First-principles data

| Crystal | Case | Method | Remark | Result |
|---|---|---|---|---|
| gaseous SBr2 | name: sulfur dibromide | binary-encounter-Bethe (BEB) theory on G0W0 levels//ωB97X-D3(BJ) | not checked against measurements | ionization rate constant Kiz for Maxwellian electrons at Te = 2 eV 4.5e-16 m³/s; ionization rate constant Kiz for Maxwellian electrons at Te = 3 eV 3.5e-15 m³/s; ionization rate constant Kiz for Maxwellian electrons at Te = 5 eV 2.1e-14 m³/s; ionization rate constant Kiz for Maxwellian electrons at Te = 10 eV 1e-13 m³/s |
| gaseous TiF3(OH) | name: trifluoro(hydroxo)titanium | binary-encounter-Bethe (BEB) theory on G0W0 levels//ωB97X-D3(BJ) | not checked against measurements | ionization rate constant Kiz for Maxwellian electrons at Te = 2 eV 3.2e-17 m³/s; ionization rate constant Kiz for Maxwellian electrons at Te = 3 eV 5e-16 m³/s; ionization rate constant Kiz for Maxwellian electrons at Te = 5 eV 5.3e-15 m³/s; ionization rate constant Kiz for Maxwellian electrons at Te = 10 eV 3.9e-14 m³/s |
| gaseous BO2 | name: boron dioxide | binary-encounter-Bethe (BEB) theory on Hartree-Fock orbitals with an ωB97M-V threshold | not checked against measurements | ionization rate constant Kiz for Maxwellian electrons at Te = 2 eV 1.7e-17 m³/s; ionization rate constant Kiz for Maxwellian electrons at Te = 3 eV 2.3e-16 m³/s |
| gaseous AlH2(CF3) | name: dihydrido(trifluoromethyl)aluminium | binary-encounter-Bethe (BEB) theory on G0W0 levels//ωB97X-D3(BJ) | not checked against measurements | ionization rate constant Kiz for Maxwellian electrons at Te = 2 eV 7.7e-17 m³/s; ionization rate constant Kiz for Maxwellian electrons at Te = 3 eV 8.7e-16 m³/s; ionization rate constant Kiz for Maxwellian electrons at Te = 5 eV 7.3e-15 m³/s; ionization rate constant Kiz for Maxwellian electrons at Te = 10 eV 4.7e-14 m³/s |